Calculated properties

formula  space group  system  functional  remark  result
VW  Fd-3m, cubic  -  HISS  -  volume 14.3 Å³ per atom
Hg$_2$Be$_2$SSe$_3$  P3m1, trigonal  -  DFT (LDA)  doubtful: it includes the strain energy of another functional's geometry  formation energy per atom -0.42 eV per atom
AlSiS  R-3m, rhombohedral  at 2 GPa  r2SCAN+D3(BJ)  -  theoretical band gap 1.02 eV
Al$_5$N$_2$Sb$_3$  Imm2, orthorhombic  -  DFT-PBEsol  -  softest optical mode frequency at q = 0 (negative if unstable) 60.78 cm^-1
CaIn$_2$O$_4$  Cmcm, orthorhombic  +0.5% biaxial strain in the (100) plane  DFT-r2SCAN  -  softest optical mode frequency at q = 0 (negative if unstable) 54.12 cm^-1
Cd2AsI  I-42d  on the lattice of Cd2AsBr  PBEsol+D3  -  softest optical mode frequency at q = 0 (negative if unstable) -31.82 cm^-1
Pb5SnTe6  C2/m  -  DFT-r2SCAN  -  hole effective mass (harmonic mean over directions) 0.116 m₀
ZrAuAl  P-6m2  -  r2SCAN+rVV10  -  volume 18.3 Å³ per atom
Ti$_4$NiAu  P4/mmm, tetragonal  -  DFT-r2SCAN  -  volume 15.7 Å³ per atom
Sc4As3S  Cmmm  on the lattice of Sc4As3Se  DFT-r2SCAN  -  electronic density of states near the Fermi level (within about 0.2 eV) 0.245 states/eV per atom
MnNiCu  I4mm, tetragonal  -  MACE-MPA-0 (machine-learned potential)  without LO-TO splitting  top zone-centre optical mode 223 cm^-1
Fe$_2$Ni$_3$Cu  P4/mmm, tetragonal  -  DFT-r2SCAN  -  polycrystalline transverse sound velocity 2.974 km/s; Debye characteristic temperature from elastic data 444.7 K